DFT results

gaseous V(NEtMe)2⁺, triplet, cation of: bis(ethylmethylamido)vanadium
functional: PBE0-D3(BJ)//ωB97X-D3(BJ)
remark: the singlet is spin-contaminated, so the true gap is probably about twice this
singlet–triplet splitting ΔEST (singlet minus triplet, no ZPE): 0.46 eV

gaseous PtOBr⁺, triplet, cation of: bromooxoplatinum
functional: B2GP-PLYP-D3(BJ)//ωB97X-D3(BJ)
remark: the singlet is spin-contaminated, so the true gap may differ much
singlet–triplet splitting ΔEST (singlet minus triplet, no ZPE): 0.81 eV

gaseous Ti(NEtMe)⁺, triplet, rearranged, cation of: (ethylmethylamido)titanium
functional: B2GP-PLYP-D3(BJ)//ωB97X-D3(BJ)
remark: the singlet is spin-contaminated, so the true gap is probably about twice this
singlet–triplet splitting ΔEST (singlet minus triplet, no ZPE): 0.42 eV

gaseous WCl2Br⁺, triplet, cation of: bromodichlorotungsten
functional: PBE0-D3(BJ)//ωB97X-D3(BJ)
remark: the singlet is spin-contaminated, so the true gap may differ much; a ground state's spin is unsure
singlet–triplet splitting ΔEST (singlet minus triplet, no ZPE): 0.15 eV

gaseous TeS, name: tellurium monosulfide
functional: PBE0-D3(BJ)//ωB97X-D3(BJ)
remark: the singlet is spin-contaminated, so the true gap is probably about twice this
singlet–triplet splitting ΔEST (singlet minus triplet, no ZPE): 0.22 eV

gaseous MoCl3(NCMe)2⁺, triplet, cation of: bis(acetonitrile)trichloromolybdenum
functional: B2GP-PLYP-D3(BJ)//ωB97X-D3(BJ)
remark: the singlet is spin-contaminated, so the true gap is probably about twice this
singlet–triplet splitting ΔEST (singlet minus triplet, no ZPE): 0.35 eV

gaseous WCpH, name: (cyclopentadienyl)hydridotungsten
functional: ωB97M-V//ωB97X-D3(BJ)
remark: the singlet is spin-contaminated, so the true gap is probably about twice this
singlet–triplet splitting ΔEST (singlet minus triplet, no ZPE): 0.10 eV

gaseous IrI(CO), name: carbonyliodoiridium
functional: PBE0-D3(BJ)//ωB97X-D3(BJ)
remark: a ground state's spin is unsure
singlet–triplet splitting ΔEST (singlet minus triplet, no ZPE): 0.04 eV

gaseous TaClBr⁻, triplet, anion of: bromochlorotantalum
functional: B2GP-PLYP-D3(BJ)//ωB97X-D3(BJ)
remark: the singlet is spin-contaminated, so the true gap is probably about twice this; a ground state's spin is unsure
singlet–triplet splitting ΔEST (singlet minus triplet, no ZPE): 0.21 eV

gaseous Ir(acac)2⁺, triplet, cation of: bis(acetylacetonato)iridium
functional: PBE0-D3(BJ)//ωB97X-D3(BJ)
remark: the singlet is spin-contaminated, so the true gap is probably about twice this; an electronic state is unsure
singlet–triplet splitting ΔEST (singlet minus triplet, no ZPE): 0.17 eV

gaseous MoHCl2⁺, triplet, cation of: dichlorohydridomolybdenum
functional: r2SCAN-D4//ωB97X-D3(BJ)
remark: the singlet is spin-contaminated, so the true gap is probably about twice this
singlet–triplet splitting ΔEST (singlet minus triplet, no ZPE): 0.26 eV

gaseous RhCp(N2), name: (cyclopentadienyl)(dinitrogen)rhodium
functional: B2GP-PLYP-D3(BJ)//ωB97X-D3(BJ)
remark: the singlet is spin-contaminated, so the true gap may differ much; a ground state's spin is unsure
singlet–triplet splitting ΔEST (singlet minus triplet, no ZPE): 0.08 eV

gaseous NbH3, name: niobium trihydride
functional: ωB97M-V//ωB97X-D3(BJ)
remark: the singlet is spin-contaminated, so the true gap is probably about twice this; a structure keeps a stray imaginary mode
singlet–triplet splitting ΔEST (singlet minus triplet, no ZPE): 0.30 eV

gaseous V(NH2)4⁻, triplet, anion of: tetraamidovanadium
functional: ωB97M-V//ωB97X-D3(BJ)
remark: the singlet is spin-contaminated, so the true gap is probably about twice this
singlet–triplet splitting ΔEST (singlet minus triplet, no ZPE): 0.49 eV

gaseous Zr(OiPr)⁺, triplet, cation of: isopropoxozirconium
functional: ωB97M-V//ωB97X-D3(BJ)
remark: the singlet is spin-contaminated, so the true gap is probably about twice this
singlet–triplet splitting ΔEST (singlet minus triplet, no ZPE): 0.16 eV

gaseous Se(OMe)⁺, triplet, cation of: methoxoselenium
functional: r2SCAN-D4//ωB97X-D3(BJ)
remark: the singlet is spin-contaminated, so the true gap is probably about twice this
singlet–triplet splitting ΔEST (singlet minus triplet, no ZPE): 0.27 eV

gaseous PdCp(OH), name: (cyclopentadienyl)(hydroxo)palladium
functional: B2GP-PLYP-D3(BJ)//ωB97X-D3(BJ)
remark: a ground state's spin is unsure
singlet–triplet splitting ΔEST (singlet minus triplet, no ZPE): -0.06 eV

gaseous ReS2⁻, triplet, anion of: rhenium disulfide
functional: B2GP-PLYP-D3(BJ)//ωB97X-D3(BJ)
remark: the singlet is spin-contaminated, so the true gap is probably about twice this
singlet–triplet splitting ΔEST (singlet minus triplet, no ZPE): 0.28 eV

gaseous Ru(allyl)Br, name: (allyl)bromoruthenium
functional: r2SCAN-D4//ωB97X-D3(BJ)
remark: the singlet is spin-contaminated, so the true gap is probably about twice this
singlet–triplet splitting ΔEST (singlet minus triplet, no ZPE): 0.36 eV

gaseous Ta(OH)2⁺, triplet, cation of: dihydroxotantalum
functional: r2SCAN-D4//ωB97X-D3(BJ)
remark: the singlet is spin-contaminated, so the true gap may differ much; a ground state's spin is unsure
singlet–triplet splitting ΔEST (singlet minus triplet, no ZPE): 0.09 eV

gaseous HfCl⁻, triplet, anion of: hafnium monochloride
functional: PBE0-D3(BJ)//ωB97X-D3(BJ)
remark: the singlet is spin-contaminated, so the true gap is probably about twice this
singlet–triplet splitting ΔEST (singlet minus triplet, no ZPE): 0.19 eV

gaseous NiH(acac), name: (acetylacetonato)hydridonickel
functional: PBE0-D3(BJ)//ωB97X-D3(BJ)
remark: the singlet is spin-contaminated, so the true gap may differ much
singlet–triplet splitting ΔEST (singlet minus triplet, no ZPE): 0.35 eV

gaseous Rh(NH3)⁻, triplet, anion of: amminerhodium
functional: B2GP-PLYP-D3(BJ)//ωB97X-D3(BJ)
remark: the singlet is spin-contaminated, so the true gap is probably about twice this; spin-contaminated; more diffuse functions might bind the anion more; the ion is at best metastable
singlet–triplet splitting ΔEST (singlet minus triplet, no ZPE): 0.36 eV

gaseous OsH3⁺, triplet, cation of: osmium trihydride
functional: PBE0-D3(BJ)//ωB97X-D3(BJ)
remark: the singlet is spin-contaminated, so the true gap is probably about twice this
singlet–triplet splitting ΔEST (singlet minus triplet, no ZPE): 0.37 eV

gaseous IrCp(PF3), name: (cyclopentadienyl)(trifluorophosphine)iridium
functional: ωB97M-V//ωB97X-D3(BJ)
remark: the singlet is spin-contaminated, so the true gap may differ much; a ground state's spin is unsure
singlet–triplet splitting ΔEST (singlet minus triplet, no ZPE): 0.12 eV

gaseous NbI2⁺, triplet, cation of: niobium diiodide
functional: B2GP-PLYP-D3(BJ)//ωB97X-D3(BJ)
remark: the singlet is spin-contaminated, so the true gap is probably about twice this
singlet–triplet splitting ΔEST (singlet minus triplet, no ZPE): 0.32 eV

gaseous Ta(NtBu)⁻, triplet, anion of: (tert-butylimido)tantalum
functional: B2GP-PLYP-D3(BJ)//ωB97X-D3(BJ)
remark: the singlet is spin-contaminated, so the true gap is probably about twice this; spin-contaminated
singlet–triplet splitting ΔEST (singlet minus triplet, no ZPE): 0.20 eV

gaseous TeI⁺, triplet, cation of: tellurium monoiodide
functional: PBE0-D3(BJ)//ωB97X-D3(BJ)
remark: the singlet is spin-contaminated, so the true gap is probably about twice this
singlet–triplet splitting ΔEST (singlet minus triplet, no ZPE): 0.26 eV

gaseous V(NMe2)2⁺, triplet, cation of: bis(dimethylamido)vanadium
functional: PBE0-D3(BJ)//ωB97X-D3(BJ)
remark: the singlet is spin-contaminated, so the true gap is probably about twice this
singlet–triplet splitting ΔEST (singlet minus triplet, no ZPE): 0.52 eV

gaseous TiCl2Br⁻, triplet, anion of: bromodichlorotitanium
functional: PBE0-D3(BJ)//ωB97X-D3(BJ)
remark: the singlet is spin-contaminated, so the true gap is probably about twice this
singlet–triplet splitting ΔEST (singlet minus triplet, no ZPE): 0.30 eV

gaseous Sn(CF3)⁻, triplet, anion of: (trifluoromethyl)tin
functional: PBE0-D3(BJ)//ωB97X-D3(BJ)
remark: the singlet is spin-contaminated, so the true gap is probably about twice this
singlet–triplet splitting ΔEST (singlet minus triplet, no ZPE): 0.23 eV

gaseous MoOCl(OtBu), name: (tert-butoxo)chlorooxomolybdenum
functional: PBE0-D3(BJ)//ωB97X-D3(BJ)
remark: the singlet is spin-contaminated, so the true gap may differ much
singlet–triplet splitting ΔEST (singlet minus triplet, no ZPE): 0.23 eV